According to DD-PBE0 on HSE06 geometries, a complex of Fe replacing Ga and Sn replacing Ga in α-GaN (charge 0, spin 2, about Cs symmetry, nucleus: Ga with 4 N at 1.90 to 1.97 Å, 3.2 Å from the atom with the most spin, mean of 2 alike) (remark: the isotropic part lacks core polarization) has an isotropic ⁶⁹Ga hyperfine coupling a of 6.79 MHz and an axial ⁶⁹Ga hyperfine coupling b (A∥ = a + 2b) of 0.57 MHz.